Computed values

1. tetragonal MnPd₁₄Ag (space group P4/mmm, No. 123): DFT (PBEsol) D(E) averaged from about 0.4 eV below to about 0.4 eV above EF 1.395 states/eV per atom, electron spin polarization in an energy window around EF 5.82 %, maximum local spin moment 3.956 Bohr magnetons
2. monoclinic BaCaMg (space group C2/m, No. 12), substitutional Zn impurity at the Mg site (ZnMg), 1/12 substitution: DFT (PBEsol) (remark: doubtful: the average over energy may be far from the value at the Fermi level itself, and can even change the other way) D(E) averaged from about 0.4 eV below to about 0.4 eV above EF 1.226 states/eV per atom
3. monoclinic Hf₈C₂N₃ (space group C2/m, No. 12), neutral vacant Hf site (VHf) (next to 2 C and 2 N), 26-site supercell: r2SCAN meta-GGA D(E) averaged from about 0.4 eV below to about 0.4 eV above EF 0.435 states/eV per atom
4. trigonal Mo₃VS₆Se₂ (space group P3m1, No. 156): HSE06+D3(BJ) D(E) averaged from about 0.4 eV below to about 0.4 eV above EF 0.053 states/eV per atom, electron spin polarization in an energy window around EF 24.93 %, maximum local spin moment 1.127 Bohr magnetons
5. monoclinic Au₅Sn (space group C2/m, No. 12): r2SCAN meta-GGA D(E) averaged from about 0.4 eV below to about 0.4 eV above EF 0.279 states/eV per atom
6. trigonal LaZnIn (space group P31m, No. 157): r2SCAN meta-GGA D(E) averaged from about 0.4 eV below to about 0.4 eV above EF 0.622 states/eV per atom
7. tetragonal Y₂CoNi₃Si₃Ge (space group P4̄m2, No. 115): r2SCAN meta-GGA D(E) averaged from about 0.4 eV below to about 0.4 eV above EF 0.422 states/eV per atom, electron spin polarization in an energy window around EF 3.97 %, maximum local spin moment 1.002 Bohr magnetons, energy of mixing ΔE_mix (reference states: Y₂CoNi₃Ge₄ and Y₂CoNi₃Si₄, both in space group P4̄m2) 8.250 meV/atom
8. tetragonal CaY₂Au₃ (space group P4/mmm, No. 123), substitutional Pt impurity at the Au site (PtAu) (14-fold site), 1/12 substitution: HISS D(E) averaged from about 0.4 eV below to about 0.4 eV above EF 0.457 states/eV per atom
9. orthorhombic TiV₃O₈ (space group Immm, No. 71): r2SCAN meta-GGA D(E) averaged from about 0.4 eV below to about 0.4 eV above EF 0.432 states/eV per atom, electron spin polarization in an energy window around EF 99.72 %, maximum local spin moment 1.106 Bohr magnetons, energy of mixing ΔE_mix (reference states: VO₂ and TiO₂, both in space group Pnnm) 21.01 meV/atom
10. infinite-layer LaNiO₂: DFT (PBEsol) D(E) averaged from about 0.4 eV below to about 0.4 eV above EF 0.238 states/eV per atom, maximum local spin moment 0.588 Bohr magnetons
11. Y3Au7Ga4 (space group P-1), neutral Au vacancy (next to 6 Au, 2 Ga and 4 Y), 28-atom cell: MS0 (remark: doubtful: a label or description may not fit the structure that was computed) D(E) averaged from about 0.4 eV below to about 0.4 eV above EF 0.430 states/eV per atom
12. monoclinic Hf₆NbC₄N₃ (space group Cm, No. 8), neutral vacant C site (VC) (site 3 of 4), 42-site supercell: r2SCAN meta-GGA D(E) averaged from about 0.4 eV below to about 0.4 eV above EF 0.225 states/eV per atom
13. MgGa2 (space group I4/mmm), Al substituting for Mg, 1 in 9: r2SCAN-L (remark: doubtful) D(E) averaged from about 0.4 eV below to about 0.4 eV above EF 0.388 states/eV per atom
14. tetragonal HfPt₂Ni (space group P4/mmm, No. 123), substitutional Au impurity at the Ni site (AuNi), doped with 25% gold: DFT (PBEsol) D(E) averaged from about 0.4 eV below to about 0.4 eV above EF 0.507 states/eV per atom
15. monoclinic Cu₁₁Sb₃ (space group Pm, No. 6), substitutional Pd impurity at the Cu site (PdCu) (site 6 of 6), 1/22 substitution: SCAN+rVV10 D(E) averaged from about 0.4 eV below to about 0.4 eV above EF 0.254 states/eV per atom
16. tetragonal Pt₈Ga (space group I4/mmm, No. 139), substitutional Ir impurity at the Pt site (IrPt) (next to 2 Ga and 10 Pt), 1/24 substitution: TASK D(E) averaged from about 0.4 eV below to about 0.4 eV above EF 0.883 states/eV per atom
17. Zr4Ru7Ge6 (space group Im-3m), Pb substituting for Ge, 1 in 12: HISS D(E) averaged from about 0.4 eV below to about 0.4 eV above EF 0.116 states/eV per atom
18. cubic MnNi₃Se₄ (space group P4̄3m, No. 215), substitutional S impurity at the Se site (SSe), 1/16 substitution: HSE06 hybrid DFT (remark: doubtful: the average over energy may be far from the value at the Fermi level itself, and can even change the other way) D(E) averaged from about 0.4 eV below to about 0.4 eV above EF 0.381 states/eV per atom
19. α-ThSi2-type SrSi₂: SOGGA D(E) averaged from about 0.4 eV below to about 0.4 eV above EF 0.302 states/eV per atom
20. orthorhombic RhPt₂B (space group Pmmn, No. 59), neutral Pt on the Rh site (PtRh), 32-site supercell: r2SCAN meta-GGA D(E) averaged from about 0.4 eV below to about 0.4 eV above EF 0.622 states/eV per atom
21. tetragonal Y₃NbRu₄ (space group P4/mmm, No. 123), substitutional Ir impurity at the Ru site (IrRu) (8-fold site), 1/16 substitution: DFT (PBEsol) D(E) averaged from about 0.4 eV below to about 0.4 eV above EF 0.522 states/eV per atom
22. tetragonal La₂Pd₃InSn₄ (space group P4̄m2, No. 115), neutral vacant Sn site (VSn) (site 2 of 3), 30-site supercell: BEEF-vdW D(E) averaged from about 0.4 eV below to about 0.4 eV above EF 0.488 states/eV per atom
23. tetragonal CaLa₂SbN (space group P4/mmm, No. 123), neutral La on the Ca site (LaCa), 40-site supercell: HSE06 hybrid DFT D(E) averaged from about 0.4 eV below to about 0.4 eV above EF 0.491 states/eV per atom
24. Pd, substitutional Ta impurity (TaPd), doped with 1.85% tantalum: r2SCAN meta-GGA D(E) averaged from about 0.4 eV below to about 0.4 eV above EF 1.585 states/eV per atom
25. orthorhombic Sc₃Ge₄ (space group Cmcm, No. 63), neutral vacant Ge site (VGe) (next to 2 Ge and 7 Sc), 42-site supercell: DFT (PBEsol) D(E) averaged from about 0.4 eV below to about 0.4 eV above EF 0.433 states/eV per atom
26. tetragonal Sc₂ZrZn (space group P4/mmm, No. 123), neutral vacant Zn site (VZn), 32-site supercell: DFT (PBEsol) D(E) averaged from about 0.4 eV below to about 0.4 eV above EF 1.086 states/eV per atom
27. tetragonal WMoAl₂ (space group P4mm, No. 99), neutral W on the Mo site (WMo), 32-site supercell: HSE06 hybrid DFT D(E) averaged from about 0.4 eV below to about 0.4 eV above EF 0.365 states/eV per atom
28. tetragonal TiIrCuAl₆ (space group P4mm, No. 99): HSE06 hybrid DFT D(E) averaged from about 0.4 eV below to about 0.4 eV above EF 0.336 states/eV per atom
29. Zr7C3N4 (space group Cm), As substituting for N (site 2 of 4), 1 in 12: DFT (PBEsol) D(E) averaged from about 0.4 eV below to about 0.4 eV above EF 0.261 states/eV per atom
30. tetragonal SrCu₂Si₂ (space group I4/mmm, No. 139), substitutional Li impurity at the Cu site (LiCu), 1/10 substitution: r2SCAN+D3(BJ)-ATM+SOC D(E) averaged from about 0.4 eV below to about 0.4 eV above EF 0.317 states/eV per atom
31. tetragonal Ti₂Ni₂Al (space group P4/mbm, No. 127), substitutional Cu impurity at the Ni site (CuNi), 1/12 substitution: DFT (PBEsol) D(E) averaged from about 0.4 eV below to about 0.4 eV above EF 0.690 states/eV per atom
32. tetragonal Ta₄Al₅ (space group I4/mmm, No. 139), substitutional Pb impurity at the Al site (PbAl) (next to 8 Al and 4 Ta), 1/15 substitution: mBEEF D(E) averaged from about 0.4 eV below to about 0.4 eV above EF 0.444 states/eV per atom